{"compound": "As₃I₄PTe₄", "space_group": "P3m1, No. 156", "method": "PET-OMat-S+D3(BJ) (machine-learned potential)", "volume per atom [Å^3/atom]": 31.1}